We ran DFT-r2SCAN on the neutral Hᵢ defect in Hf3 P1 (Cmcm) (24-atom cell, Hf-rich) and found that its E_f is -0.51 eV. We ran rev-vdW-DF2 on the neutral V_Ca defect in Au3 Ca4 Sb1 (I4/mmm) (32-atom cell) and found that its electronic density of states near the Fermi level (within about 0.4 eV) is 0.404 states/eV per atom. When the (11-20) surface plane of C1 Mg1 Ti2 (R-3m) (6.1 Å film) is calculated with DFT-HSE06, the electronic density of states near the Fermi level (within about 0.2 eV) is 0.692 states/eV per atom. When the (100) surface plane of Cu1 O2 Rb1 (Cmcm) (12.1 Å film) is calculated with DFT-HSE06, the CBM depth below vacuum is 2.31 eV. We ran PET-OMat-S+D3(BJ) (machine-learned potential) on the neutral V_Br defect (3-fold site) in Br2 Cl1 Sc2 (C2/m) (30-atom cell, from the pure elements) and found that its E_f is 4.00 eV. We ran DFT-r2SCAN on the Cd_Zn defect in Nb2 O8 Ti1 Zn1 (P2) (1 in 4) and found that its energy of substitution is 0.67 eV. When the (100) surface plane of Ge1 Pd1 Pt1 (I-4m2) (7.9 Å film) is calculated with DFT-HSE06, the E_vac − EF is 4.92 eV. When Ba1 Pd1 Rh1 Sb2 (P4/nmm) is calculated with DFT-HSE06, the calculated E_gap is 0.00 eV. When Ag1 Al1 Ga1 Na1 O4 (I-4) is calculated with DFT-HSE06 (remark: doubtful), the hole conductivity effective mass (directional harmonic mean) is 2.328 m0. We ran HSE12s on the (110) surface plane of CsCl-type VTc (10.6 Å film) and found that its calculated E_gap is 0.00 eV. We ran DFT-r2SCAN on the (10-10) surface plane of Hf6 Pt1 Te2 (P-62m) (6.6 Å film) and found that its average nearest-neighbor distance ⟨dNN⟩ is 2.830 Å, its slab thickness between the outermost nuclei is 4.704 Å and its separation of the closest pair of atoms is 2.625 Å. We ran N12 on La4 Mn2 Ni3 Pt3 Si8 (C2) and found that its net magnetization is 0.24 μ_B/atom. We ran DFT-PBEsol on the Ag_Zn defect in Al2 Ca1 Mg1 Zn2 (P-3m1) (1 in 12) and found that its energy of substitution is -0.15 eV. When the (100) surface of LaRh4In6 (I-42m) (10.3 Å film) is calculated with DFT-r2SCAN, the electronic density of states near the Fermi level (within about 0.2 eV) is 0.637 states/eV per atom. When the (101) surface plane of Fe1 Si2 (P4/mmm) (4.8 Å film) is calculated with SG4, the electronic density of states near the Fermi level (within about 0.2 eV) is 0.472 states/eV per atom. We ran HLE16 on the (010) surface of Cd4HgSeTe4 (Cm) (6.8 Å film) and found that its CBM depth below vacuum is 4.60 eV. We ran DFT-HSE06 on the (111) surface plane of Mn3 Rh1 (Pm-3m) (10.3 Å film) (remark: doubtful) and found that its E_vac − EF is 4.83 eV. We ran PET-OMAD-S (machine-learned potential) on Mg substituting for Zn in Zr2AuZn (I4/mmm) (1 in 8) and found that its energy of substitution is 0.53 eV. When Nb8 Pt1 (I4/mmm) is calculated with DFT-r2SCAN, the mean atomic volume is 17.7 Å³/atom. When As3 Ga7 In1 P5 (Pm) is calculated with r2SCAN+SOC, the calculated width of the largest electronic gap close to EF is 1.280 eV and the calculated energy separation between the highest filled and lowest empty states is 1.280 eV. When Ir1 Sc1 Y1 (P31m) is calculated with SOGGA, the electronic density of states near the Fermi level (within about 0.4 eV) is 1.031 states/eV per atom. We ran DFT-PBEsol on the Cd_Hf defect in Hf2 S1 (P6₃/mmc) (1 in 16) and found that its energy of substitution is 1.34 eV. When a neutral Ta vacancy (site 2 of 2) in TaNbC2 (P-1) (32-atom cell) is calculated with r2SCAN+D3(BJ)-ATM+SOC, the electronic density of states near the Fermi level (within about 0.4 eV) is 0.304 states/eV per atom. When the Sn_Ga defect (site 1 of 4) in Ga4 P1 Sb3 (R3m) (1 in 16) is calculated with SG4, the electronic density of states near the Fermi level (within about 0.4 eV) is 0.150 states/eV per atom.